DFT results

According to r2SCAN, the Nb<sub>2</sub>W<sub>3</sub>(112) surface (I4/mmm) has a surface energy of 3.3 J/m².
At the r²SCAN+rVV10 level, the (001) surface of K2SnSe3 (P-1) shows a surface energy of 0.3 J/m².
According to r2SCAN, the sarcopside ferrous phosphate(101) surface (P2<sub>1</sub>/c) has a surface energy of 0.7 J/m².
According to r2SCAN, the Th<sub>2</sub>C(311) surface (Fd-3m) has a surface energy of 1.1 J/m².
According to r2SCAN, the MnCoAl(105) surface (I4mm) has a surface energy of 2.0 J/m².
According to r2SCAN, the SmPtSi(112) surface (I4<sub>1</sub>md) has a surface energy of 1.3 J/m².
According to r²SCAN+U, the NiGeTeO<sub>6</sub>(100) surface (P4<sub>2</sub>nm) has a surface energy of 1.3 J/m².
At the r2SCAN level, the Ba<sub>3</sub>MoN<sub>4</sub>(010) surface (Pbca) shows a surface energy of 0.6 J/m².
At the r2SCAN level, the rock-salt strontium polonide(100) surface shows a surface energy of 0.3 J/m².
According to r2SCAN, the hexagonal lanthanum oxide(0001) surface has a surface energy of 0.8 J/m².
According to r2SCAN, the Mg<sub>15</sub>PtHf<sub>8</sub>O<sub>32</sub>(2-11) surface (P1) has a surface energy of 1.0 J/m².
At the r2SCAN level, the LaIn<sub>5</sub>(001) surface (Immm) shows a surface energy of 0.6 J/m².
According to r2SCAN, the Mg<sub>4</sub>NiPb(001) surface (P4/nbm) (ISPIN = 1) has a surface energy of 0.6 J/m².
At the r²SCAN+U level, the (01-15) surface of Mg2Fe2ZrTi(PO4)6 (R3) shows a surface energy of 0.8 J/m².
At the PBEsol level, the CaAcIn(10-13) surface (P6<sub>3</sub>/mmc) shows a surface energy of 0.9 J/m².
At the r2SCAN level, the (101) surface of CdZn7Sn8As16 (I-4) (remark: may be polar) shows a surface energy of 0.8 J/m².
At the r2SCAN level, the HfTi<sub>2</sub>(20-21) surface (P6/mmm) shows a surface energy of 2.0 J/m².
According to r²SCAN+U, the double perovskite barium manganese tungstate(100) surface has a surface energy of 1.2 J/m².
At the r2SCAN level, the Sc<sub>5</sub>C(0001) surface (R-3m) shows a surface energy of 1.1 J/m².
According to r2SCAN, the Sn<sub>3</sub>SiO<sub>5</sub>(001) surface (Cc) (remark: perhaps lowered by a distortion) has a surface energy of 0.4 J/m².
According to r2SCAN, the Ta<sub>4</sub>Ni<sub>9</sub>Cu<sub>3</sub>(100) surface (Pmm2) (ISPIN = 1) has a surface energy of 2.4 J/m².
According to r2SCAN, the (001) surface of BaSm2FeS5 (I4/mcm) has a surface energy of 0.7 J/m².
According to r2SCAN, the BaCd<sub>11</sub>(310) surface (I4<sub>1</sub>/amd) has a surface energy of 0.7 J/m².
At the r2SCAN level, the silver chromium diselenide(10-11) surface (R3m) (remark: may be polar) shows a surface energy of 0.5 J/m².
At the r2SCAN level, the bismuth triazide(1-11) surface (P-1) shows a surface energy of 0.2 J/m².
According to r²SCAN+rVV10, the (102) surface of ZnIn2SnSb4 (I-42m) has a surface energy of 0.6 J/m².
At the r2SCAN level, the (11-20) surface of Zr2ZnAl3 (R-3m) shows a surface energy of 1.9 J/m².
At the r2SCAN level, the (001) surface of Tl2Cu2GeTe4 (Ibam) shows a surface energy of 0.3 J/m².
At the r²SCAN+rVV10 level, the MgBeSn<sub>2</sub>P<sub>4</sub>(001) surface (I-4) (remark: may be polar) shows a surface energy of 1.1 J/m².
According to r2SCAN, the (100) surface of Ta4Os (I4/m) has a surface energy of 3.1 J/m².
At the r2SCAN level, the Er<sub>3</sub>CuAl<sub>3</sub>Si<sub>2</sub>(11-20) surface (P-62m) shows a surface energy of 1.4 J/m².
At the r2SCAN level, the GaNb<sub>3</sub>O<sub>9</sub>(001) surface (Pmc2<sub>1</sub>) (remark: may be polar) shows a surface energy of 0.7 J/m².